First-principles data

At the DFT (r2SCAN) level, In2Al4PAs5 in Pm, monoclinic shows an average volume per atom of 24.1 A^3/atom.
According to DFT (LDA), v_Ti× in alpha-Ti (simulation box of 36 atoms) has a density of states within about 0.4 eV of the Fermi energy of 1.375 states/eV per atom.
At the DFT-PBEsol level, TlIn in R-3m shows a computed Eg of 0.00 eV. Experiment gives TlIn (phase not stated) a band gap of 0 eV (a metal, no gap).
According to WC, Rh2As in Fm-3m has a density of states within about 0.4 eV of the Fermi energy of 0.405 states/eV per atom.
According to DFT (r2SCAN), KO3Br in R3m, rhombohedral has an average electronic part of the relative permittivity of 2.757, a direction-averaged n(0) of 1.661 and a birefringence Δn (ne − no) of -0.133. Experiment gives KO3Br (R3m) a refractive index of 1.599 (trigonal, at 589 nm, along c).
According to PET-MAD-S 1.6 (machine-learned potential), Zn_Al (site 2 of 4) in Al9CuAg2 in P4/mmm, tetragonal (1/36 substitution) has a substitutional energy of 0.03 eV.
According to PW91, ordered ScTa0.5Nb0.5Ru2Si2 in Pm, monoclinic has a density of states within about 0.4 eV of the Fermi energy of 0.554 states/eV per atom.
At the DFT (r2SCAN) level, the alpha-Pt2Si (101) surface (9.8 Å thick film) (remark: doubtful: it includes the strain energy of another functional's geometry) shows an E_surf of 1.39 J/m2.
At the PET-OMat-S (machine-learned potential) level, a neutral La vacancy in MgLaGa in P31m (27-atom cell, from the pure elements) shows an E_f of 2.70 eV.
At the DFT (r2SCAN) level, the CoMo2S4 (001) surface in C2/m, monoclinic (10.8 Å thick film) shows a density of states within about 0.2 eV of the Fermi energy of 0.687 states/eV per atom.
At the HSE06@PBE level, the PbFCl-type SrFBr (100) surface (6.3 Å thick film) shows a computed Eg of 4.92 eV.
At the DFT-PBEsol level, the Pb3C2Ge (11-20) surface in P3m1, trigonal (3.9 Å thick film) shows an E_surf of 0.39 J/m2.
According to HSE06@PBE, PtCs2C2 in P-3m1, trigonal has a computed Eg of 2.04 eV.
According to DFT-PBEsol, v_In× in chalcopyrite InAgSe2 (simulation box of 32 atoms) has an average displacement of first-nearest-neighbor atoms away from the defect site of -0.223 Å and a greatest distance moved by any host atom of 0.227 Å.
According to DFT (r2SCAN), v_As× (site 2 of 5) in Al4BAs5 in Cm, monoclinic (simulation box of 30 atoms) has a total spin magnetic moment of the cell of 1.001 μB and a maximum local spin moment of 0.265 μB.
According to DFT (r2SCAN), v_N× (site 6 of 6) in Al2GaInSc8N12 in P-1, triclinic (24-atom supercell, elemental reference states) has an E_f of 4.73 eV.